Simulation summary

(1̄11) surface of monoclinic HfO₂, bare at first, after ligand exchange of 1.5 O per nm² at a ratio of 2 Br per O, reaction O(surface) + 2 HBr(g) → 2 Br(surface) + H2O(g), 1.31 nm² cell by RPA@PBEsol//r2SCAN+rVV10 (remark: not checked against measurements) => integral reaction energy at this coverage, averaged from zero coverage -2.19 eV
Br-adsorbed Cu(110) (θ = 2.8 Br/nm², initially adsorbate-free surface), reaction Br(g) → Br(surface), 0.72 nm² cell by rev-vdW-DF2//r2SCAN+rVV10 (remark: r2SCAN+rVV10 missed its lab check) => integral reaction energy at this coverage, averaged from zero coverage -3.27 eV
initially bare Al(110), after adsorbing 17.8 S per nm², reaction 1/2 S2(g) → S(surface), 0.90 nm² cell by RPBE//r2SCAN+rVV10 (remark: r2SCAN+rVV10 missed its lab check; a rebuilt layer, which a real surface needn't reach) => integral reaction energy at this coverage, averaged from zero coverage -2.07 eV, average ΔE of reaction over the coverage range from 13.3 per nm² to the present coverage -1.70 eV
(2×1)-reconstructed Si(100) with one Cl on every dimer atom after Cl→F exchange of 5.1 per nm², reaction Cl(surface) + HF(g) → F(surface) + HCl(g), 1.18 nm² cell by HSE06//r2SCAN+rVV10 (remark: r2SCAN+rVV10 missed its lab check on metals) => integral reaction energy at this coverage, averaged from zero coverage -0.19 eV, average ΔE of reaction over the coverage range from 3.4 per nm² to the present coverage -0.18 eV